Crystal  Symmetry  Case  Functional  Result
cubic BaTiO3  Pm-3m  +0.75% shear strain between [110] and [001]  PET-OMAD-S (machine-learned potential)  strain energy Es 0.275 meV atom⁻¹; shearing stress (τ) 0.928 GPa
GeSi7  R3m  -1.5% biaxial strain in the (0001) plane  PET-OMAD-S (machine-learned potential)  strain energy Es 5.427 meV atom⁻¹; avg. in-plane stress (+ = tension) -2.923 GPa
HfSiO4  F-43m, cubic  under biaxial strain of -2.25% in the (001) plane  GGA-PBE  strain energy Es 5.745 meV atom⁻¹; avg. in-plane stress (+ = tension) -1.692 GPa
YScTa2O8  P2, monoclinic  under biaxial strain of -0.8% in the (001) plane  GGA-PBEsol  strain energy Es 1.424 meV atom⁻¹; avg. in-plane stress (+ = tension) -2.053 GPa